HfTi4NbN6 [Pm], neutral missing nitrogen atom (next to 1 Nb and 5 Ti), calculated in a cell of 24 atoms by PBEsol -> electronic density of states near the Fermi level (within about 0.4 eV) 0.412 states/eV per atom
HfIrGa5 [P4/mmm], Ge substituting for Ga (12-fold site), 20% Ge by HSE06 -> electronic density of states near the Fermi level (within about 0.4 eV) 0.276 states/eV per atom
Ni8Al [I4/mmm], neutral nitrogen interstitial defect, calculated in a cell of 27 atoms by PBEsol -> electronic density of states near the Fermi level (within about 0.4 eV) 1.365 states/eV per atom, spin polarization ratio near the Fermi energy -28.15 %, cell spin magnetic moment 6.553 Bohr magnetons, largest local magnetic moment (spin contribution) 0.364 Bohr magnetons
Ta2MoAlN2 [P4/nmm], neutral missing tantalum atom (site 2 of 2), calculated in a cell of 48 atoms by r2SCAN+D3(BJ) -> electronic density of states near the Fermi level (within about 0.4 eV) 0.236 states/eV per atom